Simulation summary

[PET-OMat-S (machine-learned potential)] TiAgCu2 (I-4m2): Hill-averaged shear modulus GH = 31.04 GPa, isotropic Young's modulus in the Voigt–Reuss–Hill (VRH) scheme = 86.03 GPa, stiffness matrix element C11 = 139.4 GPa, stiffness matrix element C12 = 126.0 GPa, stiffness matrix element C13 = 113.0 GPa, stiffness matrix element C33 = 147.2 GPa